With rev-vdW-DF2, we obtain for single Sc atom on free-standing monolayer 1H-TaS2 with one S of the top layer substituted by O (where it lands from below) (remark: the same calculation in r2SCAN+rVV10 missed its lab check) a z − z_mid, with z_mid the mid-plane of the sheet of -2.62 Å.

With r2SCAN+rVV10, we obtain for one Ne atom on free-standing monolayer h-BN with a triangular 16-atom hole (ten B and six N) whose 12 rim atoms are replaced by O (the relaxed defect's two sides differ, and one is called the upper, in its physisorption well on the upper side) a guest height above the sheet's central plane of 1.84 Å, an in-plane offset d∥ relative to the defect center of 2.96 Å, a q_Bader(Ne) of -0.01 e, a d_min(guest Ne–sheet O) of 3.08 Å, a d_min(guest Ne–sheet B) of 3.38 Å and a max. atomic displacement (sheet) of 0.05 Å.

Calculations on one Ar atom on free-standing monolayer 1H-WS2 with a vacancy of one W and three of its S neighbours (cut from the upper face) (in its well within the opening) with r2SCAN+rVV10 (remark: the defect has reconstructed, with an atom moved to another site) yield a guest height above the sheet's central plane of 3.61 Å, an in-plane offset d∥ relative to the defect center of 1.77 Å, a q_Bader(Ar) of -0.01 e, a d_min(guest Ar–sheet W) of 4.23 Å, a d_min(guest Ar–sheet S) of 3.74 Å and a pore widening as mean in-plane displacement of the nearest W atoms away from the guest of 0.00 Å.

With r2SCAN+rVV10, we obtain for one Cd atom on free-standing single-layer h-BN with an SW (55-77) defect (at the transition state for passing through) (remark: the atom heals the defect) a z − z_mid, with z_mid the mid-plane of the sheet of 0.36 Å, a q_Bader(Cd) of 1.07 e, a μ_Cd (Hirshfeld) of 0.00 μB, a total spin moment of the cell of 0.0 μB, a distance of closest approach between Cd and N atoms of 2.01 Å and a distance of closest approach between Cd and B atoms of 2.31 Å.

With r2SCAN+rVV10, we obtain for one Sr atom on free-standing monolayer 1H-WS2 with O in place of one S of the upper face (where it lands from below) (remark: this method missed its lab check) a z − z_mid, with z_mid the mid-plane of the sheet of -3.87 Å.

With r2SCAN+rVV10, we obtain for single W atom on freestanding 1T-TiS2 monolayer with one S vacancy in the top S layer (at the transition state for passing through) (remark: a lower path may be missing) a z − z_mid, with z_mid the mid-plane of the sheet of -1.06 Å, a q_Bader(W) of 0.88 e, a μ_W (Hirshfeld) of 0.62 μB, a total spin moment of the cell of 3.99 μB and a distance of closest approach between W and Ti atoms of 2.63 Å.

With r2SCAN+rVV10, we obtain for single Re atom on freestanding 1T-HfS2 monolayer with one S vacancy in the top S layer (where it lands from below) (remark: this method missed its lab check) a z − z_mid, with z_mid the mid-plane of the sheet of -1.68 Å.

With r2SCAN+rVV10, we obtain for one Kr atom on free-standing monolayer h-BN with a 16-atom hole (four rings, fused as in pyrene) whose 10 rim atoms each carry one H (the relaxed defect's two sides differ, and one is called the upper, in its physisorption well on the way in from above) a guest height above the sheet's central plane of -1.02 Å, an in-plane offset d∥ relative to the defect center of 0.66 Å, a q_Bader(Kr) of 0.01 e, a d_min(guest Kr–sheet H) of 3.09 Å, a max. atomic displacement (sheet) of 0.09 Å and a M_tot (spin) of 0.00 μB.

Calculations on one K atom on free-standing monolayer 1T-PtSe2 with one Pt vacancy (at the transition state for passing through) with r2SCAN+rVV10 yield a z − z_mid, with z_mid the mid-plane of the sheet of 1.04 Å, a q_Bader(K) of 0.78 e, a distance of closest approach between K and Se atoms of 2.93 Å and an E_def of the sheet of 2.09 eV.

With r2SCAN+rVV10, we obtain for one Ta atom on free-standing monolayer 1H-MoS2 with one S vacancy in the upper face, at 6% biaxial tension (at the transition state for passing through) a z − z_mid, with z_mid the mid-plane of the sheet of 1.22 Å, a q_Bader(Ta) of 1.22 e, a μ_Ta (Hirshfeld) of 0.12 μB, a total spin moment of the cell of 1 μB, a distance of closest approach between Ta and S atoms of 2.35 Å and a distance of closest approach between Ta and Mo atoms of 2.56 Å.

With r2SCAN+rVV10, we obtain for one Zr atom on free-standing monolayer 1T-TiS2 with one S vacancy in the upper face (where it lands from above) (remark: this method missed its lab check; the atom pulls one of the sheet's from its place) a z − z_mid, with z_mid the mid-plane of the sheet of 2.34 Å.

Calculations on a lone Se atom on freestanding monolayer h-BN hosting a 21.8° tilt boundary of 5–7 rings with homonuclear B–B bonds (the relaxed defect's two sides differ, and one is called the upper, where it lands from above) with r2SCAN+rVV10 (remark: bonds of the sheet break open) yield a guest height above the sheet's central plane of 2.13 Å, a q_Bader(Se) of -0.75 e, a magnetic moment in the PAW sphere of Se of 0.00 μB, a d_min(guest Se–sheet B) of 2.00 Å, a max. atomic displacement (sheet) of 0.60 Å and a M_tot (spin) of 0.00 μB.